Relaxed structures from a DFT study of these cases:
- an O vacancy with added 2 H near the interface of amorphous HfO2 on amorphous In2O3
- an O vacancy near the interface of amorphous HfO2 on amorphous In2O3

They can include metastable forms and reference structures, such as a clean host or a free molecule. Learned potentials proposed many of the starting structures, and made any amorphous part.

A periodic cell (Hf40In52O157, charge +2), relaxed in HSE06:
249
Lattice="11 0 0 0 11 0 0 0 26.2338" pbc="T T T"
O 7.764 3.739 0.02
Hf 7.701 8.144 0.247
Hf 5.77 5.385 0.331
O 9.536 7.25 0.336
O 5.751 9.418 0.324
O 0.035 4.539 0.394
In 1.884 5.629 0.417
O 4.025 6.328 0.434
O 0.985 0.842 0.615
In 9.762 0.274 0.652
O 7.655 0.976 0.737
O 2.715 3.656 0.972
O 2.712 9.696 1.087
In 4.105 8.202 1.269
In 5.685 0.315 1.44
In 0.747 2.896 1.448
O 3.747 1.273 1.62
O 6.673 6.969 1.553
O 8.591 9.461 1.626
O 1.651 7.166 1.943
In 10.812 8.274 1.858
O 9.859 1.996 1.961
In 7.874 2.854 2.082
O 5.603 4.542 2.125
In 2.08 0.149 2.466
O 6.083 1.968 2.698
In 4.207 3.042 2.717
O 0.959 4.699 2.911
O 0.266 10.045 3.029
O 8.194 4.67 3.182
O 1.302 1.93 3.32
O 4.334 7.476 3.288
In 7.524 9.314 3.343
O 5.628 10.207 3.304
In 6.347 6.033 3.438
In 10.13 5.327 3.598
In 2.388 6.385 3.7
O 10.086 7.413 3.669
In 10.244 1.526 4.024
O 8.219 2.03 4.143
O 3.489 4.512 4.129
O 7.198 7.641 4.39
O 2.677 10.561 4.527
In 1.603 3.578 4.645
In 6.317 0.97 4.65
O 4.321 2.036 4.683
In 4.253 9.055 4.773
O 10.428 3.476 4.909
In 0.798 9.549 5.001
O 7.923 10.488 4.967
O 2.278 8.007 5.142
In 8.101 3.767 5.316
O 6.31 5.112 5.383
O 1.31 5.582 5.512
In 8.93 7.55 5.554
O 10.741 0.451 5.704
O 9.203 5.537 5.673
In 4.764 3.735 5.839
In 3.218 0.868 6.165
O 6.662 2.496 6.248
O 5.097 10.725 6.159
O 1.842 2.531 6.425
O 10.355 8.856 6.404
O 4.62 7.969 6.588
In 9.037 10.539 6.679
In 10.797 4.821 6.83
In 2.621 6.729 6.867
O 7.584 7.885 7.139
O 4.134 5.245 7.187
In 5.963 6.384 7.176
O 4.218 2.365 7.497
In 0.378 1.587 7.595
O 9.871 3.119 7.682
O 1.923 10.913 7.689
In 5.718 9.418 7.84
In 6.047 1.457 7.952
O 7.438 10.826 8.037
O 1.521 4.986 8.096
O 10.173 0.073 8.417
O 9.864 5.996 8.439
O 1.598 7.681 8.386
In 2.967 3.639 8.553
O 7.222 5.188 8.583
In 0.512 9.395 8.605
In 8.238 7.221 9.013
O 4.746 10.974 9.036
O 5.901 7.735 9.077
O 1.594 2.144 9.415
In 9.055 3.994 9.387
In 0.66 6.164 9.539
O 9.674 8.79 9.608
In 2.77 0.358 9.688
O 6.506 2.307 9.763
In 8.68 10.864 9.991
O 4.099 4.372 10.064
In 6.111 4.369 10.155
O 10.699 4.555 10.512
O 1.547 9.881 10.467
O 9.481 1.851 10.609
O 6.807 10.054 10.765
In 5.63 0.778 10.975
O 7.959 7.277 11.11
In 5.856 8.01 11.13
In 0.495 2.727 11.169
O 7.956 4.253 11.237
O 0.658 7.1 11.371
O 3.662 1.049 11.491
O 5.809 5.822 11.704
In 9.783 8.218 11.658
O 1.938 4.35 11.814
O 3.794 7.475 11.838
In 3.761 5.278 11.961
In 2.07 8.604 12.029
O 9.136 10.234 12.05
In 8.429 2.557 12.349
O 6.865 1.19 12.573
In 0.264 5.359 12.654
In 7.673 5.778 12.745
O 1.02 1.437 12.818
O 10.328 3.553 12.962
O 5.992 8.788 13.104
In 3.07 2.147 13.214
O 4.594 3.512 13.177
O 9.518 6.705 13.202
O 0.219 8.93 13.206
In 7.372 10.318 13.311
In 10.554 10.901 13.392
O 3.111 9.089 13.857
O 9.293 1.53 14.024
O 7.343 3.767 14.131
O 3.935 5.87 14.16
Hf 4.646 7.824 14.291
O 1.758 3.676 14.354
O 0.754 6.234 14.526
O 6.5 6.292 14.46
Hf 0.184 2.573 14.671
O 3.733 0.777 14.843
Hf 5.406 4.383 14.786
O 8.856 9.374 14.826
Hf 10.347 7.75 14.871
O 0.495 0.459 15.19
In 2.204 10.306 15.21
O 7.035 0.496 15.257
Hf 8.072 2.405 15.536
Hf 2.367 5.445 15.492
O 9.797 3.711 15.674
O 0.865 8.627 15.785
O 5.673 8.387 15.852
O 3.663 3.871 15.996
O 9.056 6.545 16.04
O 6.005 2.737 16.213
O 3.075 7.277 16.23
Hf 5.142 0.911 16.275
Hf 6.986 7.011 16.423
O 9.266 1.103 16.621
O 0.986 2.37 16.648
Hf 8.232 10.352 16.607
O 5.729 5.417 16.672
Hf 9.419 4.882 17.251
O 1.648 5.007 17.321
O 8.063 3.404 17.42
O 10.242 9.84 17.382
O 2.037 10.33 17.359
Hf 0.13 0.696 17.463
Hf 1.865 8.203 17.494
O 7.889 8.524 17.468
O 6.175 10.649 17.487
Hf 2.623 3.118 17.611
O 3.808 1.213 17.718
Hf 6.308 4.158 18.035
O 0.154 7.195 18.043
O 7.695 5.776 18.267
O 4.462 3.549 18.535
O 10.55 4.378 18.791
O 8.313 10.536 18.817
Hf 9.786 8.646 18.941
O 1.492 1.482 18.995
O 5.658 7.62 18.988
O 10.084 1.528 19.086
O 2.786 6.732 19.136
Hf 6.583 9.452 19.094
Hf 2.914 0.071 19.334
Hf 1.063 5.739 19.355
O 2.238 9.107 19.461
O 2.147 3.839 19.582
O 8.131 8.077 19.868
O 4.692 9.972 19.942
Hf 0.229 2.867 20.13
O 6.108 4.503 20.131
Hf 6.981 6.509 20.306
Hf 3.905 7.973 20.259
O 10.438 9.959 20.279
Hf 8.864 0.632 20.429
Hf 4.16 3.513 20.498
O 10.98 7.375 20.487
O 3.92 1.512 20.599
O 7.147 1.831 20.616
O 8.489 5.206 21.113
O 7.078 10.258 21.079
O 0.311 4.839 21.172
O 1.876 10.819 21.311
O 9.549 2.505 21.362
O 5.371 7.093 21.407
Hf 0.862 9.079 21.59
Hf 5.666 0.718 21.658
Hf 7.459 3.561 21.773
O 3.238 4.652 21.87
O 2.675 8.004 21.891
O 1.105 2.42 21.976
Hf 9.894 6.436 22.035
O 5.377 2.828 22.191
O 7.85 7.425 22.196
O 9.255 0.132 22.395
O 10.015 8.495 22.657
O 4.206 10.941 22.776
Hf 2.386 1.018 22.901
O 6.379 4.961 22.933
Hf 8.084 9.506 22.865
Hf 1.367 4.369 22.965
O 0.765 6.434 23.035
Hf 10.158 1.788 23.317
Hf 6.261 6.952 23.379
O 6.709 0.458 23.517
O 8.146 2.918 23.542
Hf 4.431 4.391 23.554
O 6.159 8.966 23.615
O 1.152 9.083 23.744
O 2.984 2.825 23.78
O 4.404 6.446 23.808
O 0.739 0.646 23.94
O 10.761 3.654 23.949
Hf 2.535 7.324 23.894
O 9.44 6.243 24.058
O 2.478 5.201 24.471
Hf 4.967 10.32 24.583
Hf 10.454 7.962 24.73
O 8.556 9.034 24.792
O 3.097 0.462 24.911
O 3.48 8.915 24.892
O 9.267 1.22 25.055
Hf 7.331 1.858 25.108
O 6.849 6.622 25.305
O 5.092 3.833 25.397
In 9.453 4.653 25.356
O 1.251 7.351 25.539
Hf 1.722 10.13 25.545
O 5.437 1.1 25.639
In 3.567 2.271 25.878
O 10.844 9.535 26.226
